ScF$_{3}$(100), fivefold site, ligand transfer F* + BCl3 → Cl* + BFCl2, which hands Cl to a top Sc atom (originally bonded to 5 F), 1.62 nm^2 surface supercell by r2SCAN+rVV10 -> atomic charge of the reacting Sc atom at the transition state from Bader analysis 2.26 e, atomic charge of the reacting F atom at the transition state from Bader analysis -0.86 e, atomic charge of the reacting B atom at the transition state from Bader analysis 2.20 e, atomic charge of the reacting Cl atom at the transition state from Bader analysis -0.67 e